[r2SCAN+rVV10] AlV3 (P4/mmm): near-Fermi-level density of states (DOS, window half-width ≈ 0.4 eV) = 0.802 states/eV per atom